{"compound": "NiO", "space_group": "R-3m", "system": "+0.75% uniaxial strain along [1-100]", "method": "PBEsol+SOC", "remark": "doubtful", "effective mass of electrons [m_e]": 0.91}
{"compound": "TeBr3", "space_group": "Cm", "method": "HSE06+D3", "remark": "doubtful", "effective mass of electrons [m_e]": 1.95}
{"compound": "Ba3In2O6", "space_group": "I4/mmm", "method": "optB88-vdW", "effective mass of electrons [m_e]": 0.30}
{"compound": "Cs2Li4Ac2BiSb3", "space_group": "Cm", "method": "r2SCAN+D3(BJ)-ATM", "remark": "doubtful", "effective mass of electrons [m_e]": 0.46}